Calculated properties

Calculations on a surface Co atom (bonded to 7 Si, and to Mo of the adsorbate; 0.5 Å below the adsorbate-free surface's top heavy atom) beside intact adsorbed MoO2Cl2 on clean Si-Co-Si trilayer-terminated CoSi2(111) (surface concentration Γ = 0.91 nm⁻²) with r2SCAN on r2SCAN+rVV10 geometries (remark: partly dissociated, with a bond stretched by over 18%) yield a net Bader charge of the cobalt atom in the ground state of -0.69 e and a Co Bader charge (core-hole state, incl. hole charge) of -0.50 e.
With r2SCAN+rVV10, we obtain for Co adatom on freestanding h-BN monolayer with a B vacancy, biaxially stretched by 6% (relaxed adsorption geometry) a QB(Co) of 1.31 e, a Co magnetic moment (Hirshfeld) of 2.85 μB, a M_tot of 4 μB and a nearest-neighbor Co–N distance of 1.81 Å.
With r2SCAN, we obtain for a Co dopant on a Si site (Co_{Si}) in Ti3SiC2 (titanium silicon carbide) (P6_3/mmc, No. 194) a net Bader charge of cobalt of -0.92 e, a magnetic moment on the Co atom of 1.19 μB, a trace of the relaxation volume tensor of 3.4 Å^3, a shortest Co-Si interatomic distance of 2.37 Å and a shortest Co-Ti interatomic distance of 2.62 Å.
Calculations on Co on Ta's site at the stacking fault on (0001) in TaSi2 (P6222) (with a shift of 1/6[2-1-10]) with r2SCAN yield a Bader charge on Co at the site closest to the fault plane of 0.04 e, a distance between cobalt and its closest atom, for Co on the site nearest the fault plane of 2.504 Å, a cobalt Bader net charge away from the fault (bulk-like site) of 0.03 e, a shortest interatomic distance to Co at a site far from the fault of 2.526 Å and a relaxation volume far from the fault of -5.9 Å^3.